Simulation summary

Crystal, Theory, Remark, Result
bcc Li(100) on top of tetragonal YB4(001), r2SCAN+rVV10, -, work of separation 3.06 J m⁻²; shortest nearest-neighbor distance across the interface 2.19 Å; junction contact potential -1.65 eV
"β-(In0.125Ga0.875)2O3/β-(In0.25Ga0.75)2O3, pseudomorphic on β-(In0.25Ga0.75)2O3(010)", a dielectric-dependent hybrid with spin–orbit coupling, -, Ec(β-(In0.25Ga0.75)2O3) - Ec(β-(In0.125Ga0.875)2O3) -0.173 eV; theoretical band gap of β-(In0.125Ga0.875)2O3 4.59 eV; theoretical band gap of β-(In0.25Ga0.75)2O3 4.40 eV
(10-12) Nb2CP MAX phase surface, r²SCAN, -, WF 3.50 eV
Ruddlesden-Popper Ba2ZrS4(110) grown on orthorhombic Cs2Se3(110), r2SCAN+rVV10 with HSE06 band edges, -, Ev(Ba2ZrS4) - Ev(Cs2Se3) -0.950 eV; Ec(Ba2ZrS4) - Ec(Cs2Se3) -1.23 eV
bcc Mo(100) on top of PbFCl-type BaHBr(001), r2SCAN+rVV10, this method failed a lab check: work of separation, work of separation 0.901 J m⁻²
Fm-3m TiN(100) on Pm-3m BaSnO3(100), r2SCAN+rVV10, -, shortest nearest-neighbor distance across the interface 2.15 Å; dipole-induced potential shift at the interface -0.377 eV
tetragonal ZrO2(100) grown on tetragonal CuAlS2(110), r2SCAN+rVV10 with HSE06 band edges, -, Ev(ZrO2) - Ev(CuAlS2) -3.46 eV; Ec(ZrO2) - Ec(CuAlS2) -0.900 eV
"orthorhombic Ru4Si3(010) on top of fcc Cu(100), coincidence cell 4", r2SCAN+rVV10, -, work of separation 3.64 J m⁻²; shortest nearest-neighbor distance across the interface 2.41 Å; junction contact potential 0.236 eV